compound, symmetry, functional, a-axis length [angstrom], unit-cell parameter c [angstrom], volumetric mass density [g/cc], average nearest-neighbor distance [angstrom], average distance from Sn to the nearest atom [angstrom]
hexagonal RuSn8, "P-62m, #189", r2SCAN, 7.946, 4.205, 7.588, 2.871, 2.880